We ran WC on Cu7Ag2Ni3 (space group P-4m2) (remark: doubtful) and found that its density of electronic states g(E) within roughly 0.4 eV on either side of the Fermi level is 0.571 states/eV per atom.
When InTaScC (space group P-3m1) (P3m1 order with 0% unlike pairs) is calculated with GGA-PBEsol, the density of electronic states g(E) within roughly 0.4 eV on either side of the Fermi level is 0.409 states/eV per atom and the energy relative to the P-6m2 ordering is 85.89 meV atom⁻¹.
When W5Ge3 (space group P63/mcm) (+1% biaxial strain in the (10-10) plane, other dimensions held) is calculated with GGA-PBE, the density of electronic states g(E) within roughly 0.4 eV on either side of the Fermi level is 0.699 states/eV per atom.
We ran r²SCAN on Ta5Zr2HfSi4 (space group Cmm2) and found that its density of electronic states g(E) within roughly 0.4 eV on either side of the Fermi level is 0.528 states/eV per atom.
When Ti4Zr3N7 (space group C2/m) is calculated with optB86b-vdW, the density of electronic states g(E) within roughly 0.4 eV on either side of the Fermi level is 0.407 states/eV per atom.
When Ba2Mn2Sb2O (space group P63/mmc) (-1.5% uniaxial strain along [0001]) is calculated with GGA-PBE (remark: doubtful), the density of electronic states g(E) within roughly 0.4 eV on either side of the Fermi level is 0.350 states/eV per atom.
When Mo2HfN3 (space group P-6m2) is calculated with GGA-PBEsol, the density of electronic states g(E) within roughly 0.4 eV on either side of the Fermi level is 0.411 states/eV per atom.
When W4VSi10 (space group I4/mmm) (at 2 GPa) is calculated with GGA-PBE, the density of electronic states g(E) within roughly 0.4 eV on either side of the Fermi level is 0.211 states/eV per atom.
We ran r2SCAN+rVV10 on MoFe2 (space group P63/mmc) and found that its density of electronic states g(E) within roughly 0.4 eV on either side of the Fermi level is 1.031 states/eV per atom and its maximum atom-resolved spin moment is 2.422 Bohr magnetons.
We ran GFN1-xTB (tight binding) on NbW3S7Se (space group P3m1) and found that its density of electronic states g(E) within roughly 0.4 eV on either side of the Fermi level is 0.251 states/eV per atom.
We ran r2SCAN+rVV10 on CoCu5Sn6 (space group P-3m1) and found that its density of electronic states g(E) within roughly 0.4 eV on either side of the Fermi level is 0.423 states/eV per atom.
We ran DFT-LDA on Sn2CuAu (space group P3m1) (-2% uniaxial strain along [0001]) and found that its density of electronic states g(E) within roughly 0.4 eV on either side of the Fermi level is 0.320 states/eV per atom and its uniaxial stress (+ tensile, − compressive) is -3.586 GPa.
We ran GGA-PBEsol on trinickel boride (space group Pnma) (+2.4% uniaxial strain along [010], other dimensions held) and found that its density of electronic states g(E) within roughly 0.4 eV on either side of the Fermi level is 0.904 states/eV per atom, its strain energy per atom is 5.517 meV atom⁻¹ and its uniaxial stress (+ tensile, − compressive) is 7.848 GPa.
When europium titanate (space group I4/mcm) is calculated with GGA-PBEsol (remark: doubtful), the density of electronic states g(E) within roughly 0.4 eV on either side of the Fermi level is 0.860 states/eV per atom and the spin polarization ratio near the Fermi energy is 70.55 %.
When ZnCoO2 (space group P3m1) (spins alternating (10-10) planes) is calculated with GGA-PBE (remark: doubtful), the density of electronic states g(E) within roughly 0.4 eV on either side of the Fermi level is 0.207 states/eV per atom.
When ordered Zr0.25Ti0.75Si2 (space group Pmm2) is calculated with RPBE, the density of electronic states g(E) within roughly 0.4 eV on either side of the Fermi level is 0.289 states/eV per atom.